Within SOGGA11, orthorhombic YPt5Al2 intermetallic (Fmmm) is found to have a density of states within about 0.4 eV of the Fermi level of 0.231 states/eV per atom. A neutral N interstitial in Ba3ScHf2O9 (P-3m1) (30-atom cell) was studied in DFT (PBEsol) (remark: doubtful: the average over energy may be far from the value at the Fermi level itself, and can even change the other way), where its density of states within about 0.4 eV of the Fermi level equals 0.090 states/eV per atom. A neutral gallium-on-iridium antisite (Ga_Ir) in tetragonal IrZnGa4 intermetallic (I4/mcm) (24 atoms per supercell) was studied in TM, where its density of states within about 0.4 eV of the Fermi level equals 0.372 states/eV per atom. Within HISS, the neutral silicon vacancy (V_Si) (site 2 of 2) in orthorhombic barium zinc silicide Ba2ZnSi3 (Fmmm) (24 atoms per supercell) is found to have a density of states within about 0.4 eV of the Fermi level of 0.352 states/eV per atom. cubic ordered Zr3In0.5Al0.5 (Pm-3) was studied in DFT (PBEsol), where its density of states within about 0.4 eV of the Fermi level equals 1.109 states/eV per atom. Magnesium substituting for niobium (Mg_Nb) (site 2 of 2) in monoclinic niobium(IV) telluride (1 of 9 replaced) was studied in DFT (PBEsol), where its density of states within about 0.4 eV of the Fermi level equals 0.522 states/eV per atom. orthorhombic Sc6Ir5Pt intermetallic (Cmmm) was studied in mBEEF, where its density of states within about 0.4 eV of the Fermi level equals 0.319 states/eV per atom. Within hybrid DFT (HSE06), iodine substituting for selenium (I_Se) (next to 1 Nb and 2 Zr) in a sheet of zirconium niobium selenide Zr2NbSe6 (1 of 18 replaced) (remark: doubtful: the cells may differ in a second way, such as a distortion that only some of them made, so their differences needn't come from the stated change) is found to have a density of states within about 0.4 eV of the Fermi level of 0.319 states/eV per atom.